Simulation summary

With optB88-vdW//rev-vdW-DF2, we obtain for the reaction Ru(CH2CHCH2)(cod)* → Ru(cod)* + CH2CHCH2* on Ru(0001) (cod: 1,5-cyclooctadiene) (remark: the same calculation in rev-vdW-DF2 missed its lab check; the saddle has no imaginary mode on a rigid slab) an activation barrier from the adsorbed reactant of 0.16 eV. Calculations on the reaction CHOH* → COH* + H* on Al-terminated Al3Ta(110) with rev-vdW-DF2 (remark: this method missed its lab check) yield an activation barrier from the adsorbed reactant of 1.08 eV. Calculations on the reaction SiH2OC(CH3)(CHC(CH3)(O))* → acac* + SiH2* on Ni/Si-terminated NiSi(010) (axes b < a < c) (acac: acetylacetonate) with optB88-vdW//rev-vdW-DF2 (remark: the same calculation in rev-vdW-DF2 missed its lab check) yield an activation barrier from the adsorbed reactant of 0.12 eV. With optB88-vdW//rev-vdW-DF2, we obtain for CH3N* → CH2N* + H* on the Si-terminated C54-TiSi2(111) surface (remark: the same calculation in rev-vdW-DF2 missed its lab check) an activation barrier from the adsorbed reactant of 1.18 eV. Calculations on the reaction Al(Me-amd)Cl* → Al(Me-amd)* + Cl* on Al-terminated RuAl(100) (Me-amd: N,N'-dimethylacetamidinate) with r2SCAN+rVV10//rev-vdW-DF2 (remark: the same calculation in rev-vdW-DF2 missed its lab check; the top lies below the separated reactants or products) yield an activation barrier from the adsorbed reactant of 0.39 eV. With r2SCAN+rVV10//rev-vdW-DF2, we obtain for SiClN(CH3)2(ads) → N(CH3)2(ads) + SiCl(ads) on TiSi(210) (Si termination, cell axes b < c < a) (remark: the same calculation in rev-vdW-DF2 missed its lab check; the saddle has no imaginary mode on a rigid slab) an activation barrier from the adsorbed reactant of 1.18 eV. Calculations on the dissociation of adsorbed AlH into adsorbed Al and H on Ir(111) with r2SCAN+rVV10//rev-vdW-DF2 (remark: the same calculation in rev-vdW-DF2 missed its lab check; an earlier saddle may be higher) yield an activation barrier from the adsorbed reactant of 0.12 eV. With r2SCAN+rVV10//rev-vdW-DF2, we obtain for *CCCHO → *CCCO + *H over Cu(111) (remark: the same calculation in rev-vdW-DF2 missed its lab check) an activation barrier from the adsorbed reactant of 1.25 eV. Calculations on the reaction Al(C2H5)3Cl* → Al(C2H5)2Cl* + C2H5* on Al/Co-terminated CoAl(110) with r2SCAN+rVV10//rev-vdW-DF2 (remark: the same calculation in rev-vdW-DF2 missed its lab check; close to its periodic image, so may depend on the cell's size; the barrier may be too low, as DFT didn't follow the whole path; the slab's lower magnetic state isn't used) yield an activation barrier from the adsorbed reactant of 0.10 eV. With rev-vdW-DF2, we obtain for the dissociation of adsorbed HCO into adsorbed CH and O on Mo/Si-terminated tetragonal MoSi2(110) (remark: this method missed its lab check) an activation barrier from the adsorbed reactant of 0.46 eV. Calculations on the reaction Ti(NH3)F3* → TiF3* + NH3* on N/Ti-terminated TiN(100) with optB88-vdW//rev-vdW-DF2 (remark: the same calculation in rev-vdW-DF2 missed its lab check) yield an activation barrier from the adsorbed reactant of 0.86 eV. Calculations on the reaction Rh(cod)(Cp)* → Rh(cod)* + (Cp)* on Rh(111) precovered with 3.8 NH per nm² (1.57 nm² cell, cod: 1,5-cyclooctadiene) with optB88-vdW//rev-vdW-DF2 (remark: the same calculation in rev-vdW-DF2 missed its lab check on clean surfaces' barriers; only an estimate, as no saddle converged) yield an activation barrier from the adsorbed reactant of 1.01 eV. Calculations on the reaction SiH3SiH* → SiH3* + SiH* on Si-terminated PtSi(011) (axes b < a < c) with rev-vdW-DF2 (remark: this method missed its lab check) yield an activation barrier from the adsorbed reactant of 0.46 eV. Calculations on MoO2Cl2* → MoO2Cl* + Cl* on Mo(110) already carrying 5.3 × 10¹⁴ H adatoms/cm² (1.12 nm² cell) with RPBE//rev-vdW-DF2 (remark: it may split as it lands) yield an activation barrier from the adsorbed reactant of 0.48 eV. With rev-vdW-DF2, we obtain for *CH3CH(CH2)NCHCNC(CH2)CH2 → *CH3CH(CH)NCHCNC(CH2)CH2 + *H over Ni(111) (remark: this method missed its lab check) an activation barrier from the adsorbed reactant of 0.42 eV. Calculations on SiCl2(ads) → SiCl(ads) + Cl(ads) on Si-terminated Mo3Si(110) with optB88-vdW//rev-vdW-DF2 (remark: the same calculation in rev-vdW-DF2 missed its lab check) yield an activation barrier from the adsorbed reactant of 0.44 eV and an energy of the transition state relative to the gas-phase reactant of -1.89 eV. Calculations on *SiCl2CH3 → *CH3 + *SiCl2 on the Si-terminated (111) facet of NiSi2 with r2SCAN+rVV10//rev-vdW-DF2 (remark: the same calculation in rev-vdW-DF2 missed its lab check) yield an activation barrier from the adsorbed reactant of 1.84 eV. With optB88-vdW//rev-vdW-DF2, we obtain for the reaction Rh(C2H5)F3* → Rh(C2H5)F2* + F* on Al/Rh-terminated RhAl(110) (remark: the same calculation in rev-vdW-DF2 missed its lab check) an activation barrier from the adsorbed reactant of 0.33 eV. Calculations on CH2OH* → CHOH* + H* on Si/Ti-terminated Ti5Si3(0001) with rev-vdW-DF2 (remark: this method missed its lab check; the program warned about an electronic state; the barrier may be too low, as DFT didn't follow the whole path) yield an activation barrier from the adsorbed reactant of 1.01 eV. Calculations on cyclo[CH(SiH3)CHCHCHCH]* → cyclo[CH(SiH2)CHCHCHCH]* + H* on Si-terminated RhSi(011) (MnP type, b < a < c) with rev-vdW-DF2 (remark: this method missed its lab check; a pose with a barely broken bond is lower; the barrier may be too low, as DFT didn't follow the whole path; it probably has a faster way to split) yield an activation barrier from the adsorbed reactant of 0.11 eV. Calculations on CH2(ads) → CH(ads) + H(ads) on Si-terminated NbSi2(10-12) with optB88-vdW//rev-vdW-DF2 (remark: the same calculation in rev-vdW-DF2 missed its lab check) yield an activation barrier from the adsorbed reactant of 0.58 eV. With RPBE//rev-vdW-DF2, we obtain for CH3CH(ads) → CH3C(ads) + H(ads) on Si-terminated Mo5Si3(110) an activation barrier from the adsorbed reactant of 0.62 eV. Calculations on the reaction Ta((CH3)3CN)(N(CH3)2)2(NH2)* → Ta((CH3)3CN)(N(CH3)2)2(NH)* + H* on N-terminated ε-TaN(10-11) with RPBE//rev-vdW-DF2 yield an activation barrier from the adsorbed reactant of 0.51 eV. With RPBE//rev-vdW-DF2, we obtain for the reaction Ti(N(CH3)2)2Cl2* → Ti(CH3NCH2)(N(CH3)2)Cl2* + H* on Al-terminated γ-TiAl(110) an activation barrier from the adsorbed reactant of 1.48 eV and an energy of the transition state relative to the gas-phase reactant of 1.05 eV. With r2SCAN+rVV10//rev-vdW-DF2, we obtain for the reaction Al(EtCp)Cl2* → Al(EtCp)Cl* + Cl* on Al/Ni-terminated NiAl(110) (remark: the same calculation in rev-vdW-DF2 missed its lab check) an activation barrier from the adsorbed reactant of 0.21 eV and an energy of the transition state relative to the gas-phase reactant of -1.55 eV. With optB88-vdW//rev-vdW-DF2, we obtain for *CH2CCHC → *CHCCHC + *H over Co(0001) (remark: the same calculation in rev-vdW-DF2 missed its lab check) an activation barrier from the adsorbed reactant of 0.55 eV. With optB88-vdW//rev-vdW-DF2, we obtain for C2H5(ads) → CH3CH(ads) + H(ads) on Si-terminated TaSi2(10-12) (remark: the same calculation in rev-vdW-DF2 missed its lab check) an activation barrier from the adsorbed reactant of 0.77 eV. With optB88-vdW//rev-vdW-DF2, we obtain for the Hf(NH2)Cl2* fragmentation step giving HfCl2* + NH2* on a HfN(100) slab with an Hf/N mixed termination (remark: the same calculation in rev-vdW-DF2 missed its lab check) an activation barrier from the adsorbed reactant of 0.89 eV. With rev-vdW-DF2, we obtain for the reaction CH3CH* → CH2CH* + H* on Al/Ir-terminated IrAl(110) (remark: this method missed its lab check) an activation barrier from the adsorbed reactant of 0.55 eV. Calculations on the cleavage of adsorbed Si2H6 into 2 surface-bound SiH3 fragments on the silicon-terminated (011) surface of IrSi (unit cell with b < a < c) with RPBE//rev-vdW-DF2 (remark: it probably has a faster way to split; only an estimate, as no saddle converged; further bonds break past the saddle; the reactant is unbound in this method, so this means little) yield an activation barrier from the adsorbed reactant of 0.74 eV. With optB88-vdW//rev-vdW-DF2, we obtain for SiHF2(ads) → SiHF(ads) + F(ads) on Ni-terminated δ-Ni2Si(100) (axes b < a < c) (remark: the same calculation in rev-vdW-DF2 missed its lab check) an activation barrier from the adsorbed reactant of 1.06 eV. Calculations on cleavage of chlorine from surface-bound WOCl2, with WOCl and Cl both staying adsorbed, on tetragonal WSi2(112) terminated by silicon with RPBE//rev-vdW-DF2 yield an activation barrier from the adsorbed reactant of 0.02 eV.